With r2SCAN+rVV10 with PBEsol's Born charges and ε∞, we obtain for rutile-type TiO2 with 1 Ga on the Ti sublattice and 1 Cl on the O sublattice per 8-formula-unit cell (Cm symmetry, lowest in energy of the configurations tested, zero-stress cell, axes as in ideal rutile (a ≤ b), single domain at constant strain and 0 K) (remark: this method missed its lab check; the cell is polar, so this may be a frozen ferroelectric's response; undoped rutile TiO2 comes out much too soft) a minimum principal static relative permittivity of 29.6, a second-largest principal static dielectric constant of 82.4 and a largest principal static dielectric constant of 112.